First-principles data

With PBEsol ΔSCF on r2SCAN+rVV10 geometries, we obtain for a C atom (bonded to 3 H and C, and to Mo of the surface) of intact adsorbed Ta(NtBu)(NEt2)3 on bare Mo(110) surface (adsorbate coverage of 0.65 per nm²) (remark: its lab check passed, but had no case like this) a binding energy of the C 1s photoemission line (zero at the Fermi level, calibrated using one measured line) of 284.57 eV.

With HISS, we obtain for H-decorated O vacancy near the interface of amorphous HfO2 on amorphous Al2O3 (in the amorphous HfO2, 0.9 Å away from interface 1) (remark: one site in one model; a nearby site is lower; a lower state of another sort isn't counted; includes a wider rearrangement of the stack; not checked against measurements) a hydrogen binding energy (positive when bound, relative to the free atom) for a charge-conserving reaction at q = +1 of 4.07 eV.

With HISS, we obtain for Pt replacing Ge (PtGe) in rutile GeO2 (space group P4_2/mnm, tetragonal) (net magnetization 1 μB (q = +1), 0 μB (q = 0)) (remark: this method missed its lab check) a donor level (0/+) above Ev of 0.75 eV and a donor level (0/+) below Ec of 4.29 eV.

With r2SCAN, we obtain for wurtzite Al0.75Sc0.25N with Ca on 2.08% of the cation sites and Si on 2.08% of the cation sites (stress-free, one quasi-random Al34Sc12SiCaN48 cell, uniform polarization reversal through the layered hexagonal structure) (remark: not checked against measurements) a polarisation switching barrier of 141.0 meV per formula unit, an end-point energy difference of the switching path (final minus initial) at fixed dopant arrangement of 11.8 meV per formula unit and a half of the polarisation reversal 2P_s along the c-axis of 117.6 μC cm⁻².

With PBEsol on HSE06 geometries, we obtain for a complex of Nb replacing Zr and C replacing O (NbZr–CO) in monoclinic O2Zr (space group P2_1/c, monoclinic) (charge -2, spin 1/2, on the O site with 4 Zr at a mean 2.21 Å, about C1 symmetry, nucleus: Zr with 6 O at 2.08 to 2.30 Å and 1 C at 2.15 Å, 3.3 Å from the atom with the most spin) (remark: hardly checked against measurements for such a metal; the isotropic part is numerically unsure by about 3 MHz; the isotropic part lacks core polarization) an isotropic ⁹¹Zr HFCC of 0.90 MHz.

With r2SCAN, we obtain for the Ag-decorated (11-21)[1-100] symmetric tilt grain boundary in hcp Ru (segregant areal density 1.19 nm^-2) (remark: this method missed its lab check) a minimum segregation energy over all sites, relative to the most stable bulk Ru site (negative if bound) of -0.49 eV.

Calculations on perovskite BaZrO3 with 1 Zn_Zr and 2 Nb_Zr substitutions in 8 formula units (zero-stress geometry in P4/m, lowest-energy atomic arrangement found, axes chosen so that apc ≤ bpc ≤ cpc) with PBEsol on r2SCAN+rVV10 geometries (remark: not checked against measurements; its symmetry isn't settled) yield a mean Born effective charge Z*aa of O of -2.95 e, a bb component of the Born effective charge tensor averaged over O sites of -2.93 e and a ⟨Z*cc⟩ of O of -2.93 e.

Calculations on Ca on Ga's site next to In on Ga's site in wurtzite GaN (space group P63mc) (charge +1, spin 1, about Cs symmetry, nucleus: Ga with 4 N at 1.93 to 1.96 Å, 1.96 Å from the atom with the most spin, mean of 2 alike) with HSE06 (remark: the isotropic part lacks core polarization) yield a gallium-69 hyperfine parameter along the principal axis of weakest coupling of -48.3 MHz, a ⁶⁹Ga principal hyperfine coupling constant (second largest in magnitude) of -50.5 MHz and a largest-magnitude principal value of the ⁶⁹Ga hyperfine tensor of -51.7 MHz.